Computed values

At the r²SCAN+rVV10 level, an N atom (bonded to N and O) of intact adsorbed N2O on bare m-HfO2(-111) surface (θ = 0.76 nm⁻²) shows a N-N bond distance of 1.12 Å, a length of the N–O bond of 1.19 Å and a z coordinate relative to the highest non-hydrogen atom of the slab without adsorbate of 1.9 Å.
According to r²SCAN+rVV10, a surface N atom (bonded to N and 2 Si; 1.9 Å below the adsorbate-free surface's top heavy atom) beside adsorbed atomic O on bare β-Si3N4(0001) (coverage 0.67 per nm²) (remark: the surface is metastable, as it has a lower form; a bond of the surface opens) has a N-N bond distance of 1.41 Å, a minimum N–Si bond length of 1.71 Å and a max. N-Si bond distance of 1.72 Å.